Simulation summary

crystal  space group  measured  method  result
FeCr₃S₆  No. 2  -  DFT (r2SCAN)  D_calc 3.71 g/cm3; signed distance to the hull of all other phases (positive above) 44 meV/atom; cohesive energy of the solid 4.17 eV atom⁻¹
Zr2I3Br  P21/m  -  r2SCAN+rVV10  D_calc 5.81 g/cm3
Ta₂Ir₇B  No. 12  -  DFT-PBE  D_calc 20.00 g/cm3; signed distance to the hull of all other phases (positive above) 43 meV/atom; cohesive energy of the solid 7.94 eV atom⁻¹; electronic DOS g(EF) 0.35 per eV per atom
Pa₃Ge₇Si₂  No. 123  -  DFT (r2SCAN)  D_calc 9.24 g/cm3; signed distance to the hull of all other phases (positive above) 23 meV/atom; cohesive energy of the solid 5.02 eV atom⁻¹; electronic DOS g(EF) 0.58 per eV per atom
ZrO₂ (zirconia)  No. 62  ZrO2 (phase not stated): cohesive energy = 7.573 eV per atom (heats of formation); ZrO2 (α, P21/c): density = 5.68 g/cm³  DFT (r2SCAN)  D_calc 4.74 g/cm3; signed distance to the hull of all other phases (positive above) 144 meV/atom; cohesive energy of the solid 7.39 eV atom⁻¹
Cs2Ti2BeAs4  P42/mcm  -  r2SCAN+rVV10  D_calc 4.48 g/cm3; cohesive energy of the solid 3.79 eV atom⁻¹
Sr2MnWO6  P21/c  Sr2MnWO6 (cubic, (NH4)3FeF6 type, Fm-3m): density = 6.59 g/cm³ (calculated from lattice constant)  DFT (r2SCAN)  D_calc 6.58 g/cm3; signed distance to the hull of all other phases (positive above) -39 meV/atom; cohesive energy of the solid 5.97 eV atom⁻¹
ThPdSn  No. 186  -  DFT (r2SCAN)  D_calc 9.90 g/cm3; signed distance to the hull of all other phases (positive above) 32 meV/atom; cohesive energy of the solid 5.35 eV atom⁻¹
TaTcTe₄  No. 7  -  r2SCAN+rVV10  D_calc 8.33 g/cm3; cohesive energy of the solid 4.55 eV atom⁻¹
IrGeBi3Br2  Cm  -  DFT-PBE  D_calc 7.26 g/cm3; signed distance to the hull of all other phases (positive above) 81 meV/atom; cohesive energy of the solid 3.36 eV atom⁻¹
PdTcBr₆  No. 146  -  r2SCAN+rVV10  D_calc 5.17 g/cm3; signed distance to the hull of all other phases (positive above) -1 meV/atom; cohesive energy of the solid 3.00 eV atom⁻¹
NaTcF5  C2/c  -  DFT (r2SCAN)  D_calc 3.40 g/cm3; signed distance to the hull of all other phases (positive above) 12 meV/atom; cohesive energy of the solid 4.31 eV atom⁻¹
CaCoV₂O₅  No. 20  -  r2SCAN+U  D_calc 4.91 g/cm3; signed distance to the hull of all other phases (positive above) 70 meV/atom
Mn₄O₇  No. 2  -  r2SCAN+U  D_calc 4.95 g/cm3; signed distance to the hull of all other phases (positive above) 21 meV/atom
PbMgF₆  No. 146  -  r2SCAN+rVV10  D_calc 4.94 g/cm3; signed distance to the hull of all other phases (positive above) 107 meV/atom; cohesive energy of the solid 3.96 eV atom⁻¹
MnScF₆  No. 12  -  r2SCAN+U  D_calc 2.37 g/cm3; signed distance to the hull of all other phases (positive above) 35 meV/atom